At the DFT-r2SCAN level, a configurationally random alloy of GaₓMo₁₋ₓAs (x = 0.733) [F-43m] shows a mean nearest-neighbour Ga–As distance of 2.46 angstrom and a mean nearest-neighbour Mo–As distance of 2.50 angstrom.

At the r2SCAN+U level, a random alloy of V0.25Ru0.75O2 [P42/mnm] shows a mean nearest-neighbour V–O distance of 1.94 angstrom and a mean nearest-neighbour Ru–O distance of 1.97 angstrom.

According to r2SCAN+rVV10, a random alloy of Hf0.733Zr0.267S3 [P21/m] has a mean nearest-neighbour Hf–S distance of 2.62 angstrom and a mean nearest-neighbour Zr–S distance of 2.64 angstrom.

At the DFT-r2SCAN level, a configurationally random alloy of MgₓZn₁₋ₓSiP₂ (x = 0.875) [I-42d] shows a mean nearest-neighbour Mg–P distance of 2.53 angstrom and a mean nearest-neighbour Zn–P distance of 2.42 angstrom.

According to DFT-r2SCAN, a configurationally random alloy of ZnGe(As₁₋ₓPₓ)₂ (x = 0.893) [I-42d] has a mean nearest-neighbour Zn–As distance of 2.43 angstrom, a mean nearest-neighbour Zn–P distance of 2.36 angstrom, a mean nearest-neighbour Ge–As distance of 2.41 angstrom and a mean nearest-neighbour Ge–P distance of 2.34 angstrom.

At the DFT-r2SCAN level, a configurationally random alloy of Fe₃B₀.₅C₀.₅ [Pnma] shows a mean nearest-neighbour Fe–B distance of 2.14 angstrom and a mean nearest-neighbour Fe–C distance of 2.11 angstrom.

According to r2SCAN+U, a configurationally random alloy of NiₓZn₁₋ₓTiO₃ (x = 0.125) [R-3] has a mean nearest-neighbour Ni–O distance of 2.09 angstrom and a mean nearest-neighbour Zn–O distance of 2.12 angstrom.

According to r2SCAN+rVV10, a configurationally random alloy of CdₓZn₁₋ₓSnAs₂ (x = 0.75) [I-42d] has a mean nearest-neighbour Cd–As distance of 2.63 angstrom and a mean nearest-neighbour Zn–As distance of 2.48 angstrom.